{"formula": "BaCoNiAs2", "sg": "I-4m2", "xc": "r2SCAN meta-GGA", "formation enthalpy [eV/atom]": -0.7}
{"formula": "AgAu3Zn8", "sg": "Fmmm, No. 69", "xc": "r2SCAN meta-GGA", "formation enthalpy [eV/atom]": -0.1}
{"formula": "B2 RbBr", "xc": "r2SCAN+rVV10", "formation enthalpy [eV/atom]": -2.0, "lab value": "RbBr (Fm-3m): formation enthalpy -93.5 kcal/mol (298 K)"}
{"formula": "Heusler ScPd2Al", "sg": "Fm-3m", "xc": "r2SCAN meta-GGA", "formation enthalpy [eV/atom]": -1.0}
{"formula": "YCuAu", "sg": "Cmcm, No. 63", "xc": "r2SCAN meta-GGA", "formation enthalpy [eV/atom]": -0.6}
{"formula": "K3AgMn2Br8", "sg": "P-3m1, No. 164", "xc": "r2SCAN+U+rVV10", "formation enthalpy [eV/atom]": -1.4}
{"formula": "Ca2Pt2In3Ga", "sg": "Cm, No. 8", "xc": "r2SCAN meta-GGA", "formation enthalpy [eV/atom]": -0.8}
{"formula": "AgCuPdBr6", "sg": "P42nm", "xc": "r2SCAN+rVV10", "formation enthalpy [eV/atom]": -0.4}